Computed values

| compound | symmetry | functional | remark | result |
|---|---|---|---|---|
| LiAuH₂ | R3̄m, no. 166 | DFT-r2SCAN | - | hole effective mass (harmonic mean over directions) 0.133 m_e |
| ScAgHfS₄ | Imma, no. 74 | r2SCAN+rVV10 | - | hole effective mass (harmonic mean over directions) 0.398 m_e |
| Na3BiS4 | I-43m | DFT-PBEsol | - | hole effective mass (harmonic mean over directions) 0.918 m_e; G_VRH 8.59 GPa; modulus of elasticity (Hill average) 23.03 GPa; elastic stiffness coefficient c11 42.40 GPa; elastic stiffness coefficient c12 14.88 GPa |
| MgIn₂SeS₂Te | P1, no. 1 | mBJ | doubtful | hole effective mass (harmonic mean over directions) 0.551 m_e |
| Ta₃NbCo₄Si₄ | P4̄3m, no. 215 | M06-SX | doubtful | hole effective mass (harmonic mean over directions) 0.675 m_e |
| Te₅Se₃O₁₆ | Pm, no. 6 | rVV10 | doubtful | hole effective mass (harmonic mean over directions) 1.343 m_e |
| KVBr₅Cl | Imm2, no. 44 | DFT-PBEsol | doubtful | hole effective mass (harmonic mean over directions) 1.292 m_e |
| ScAgF₄ | P4/mmm, no. 123 | r2SCAN+D3(BJ)-ATM | doubtful | hole effective mass (harmonic mean over directions) 4.569 m_e |
| Zn₃CdSSe₂Te | P1, no. 1 | DFT-r2SCAN | - | hole effective mass (harmonic mean over directions) 0.290 m_e; G_VRH 24.99 GPa; modulus of elasticity (Hill average) 65.77 GPa; Γ-point frequency of the computational cell's topmost phonon branch 287.6 1/cm; Zn₄SSe₂Te–Cd₄SSe₂Te mixing energy (I4̄ endmembers as reference) 7.358 meV atom⁻¹; Voigt-Reuss-Hill Poisson ratio ν_VRH 0.316 |
| Lu2PdZnO6 | R-3 | r2SCAN+rVV10 | - | hole effective mass (harmonic mean over directions) 1.601 m_e |
| LiSb₃O₄I₂ | Amm2, no. 38 | r2SCAN+D4 | - | hole effective mass (harmonic mean over directions) 0.667 m_e |
| In₃P₂As | P4̄m2, no. 115 | DFT-r2SCAN | - | hole effective mass (harmonic mean over directions) 0.128 m_e |
| CaP2O6 | C2/m | DFT-r2SCAN | doubtful | hole effective mass (harmonic mean over directions) 2.296 m_e |
| Rb2TeBr4I2 | C2/m | optB86b-vdW | - | hole effective mass (harmonic mean over directions) 1.193 m_e |
| SrSn₄Se₅ | Immm, no. 71 | LAK | - | hole effective mass (harmonic mean over directions) 0.107 m_e |
| SrMgBr₂ | R3̄m, no. 166 | DFT-PBEsol | - | hole effective mass (harmonic mean over directions) 0.405 m_e; elastic stiffness coefficient c11 15.45 GPa; elastic stiffness coefficient c12 3.34 GPa; elastic stiffness coefficient c13 1.14 GPa; elastic stiffness coefficient c33 7.83 GPa |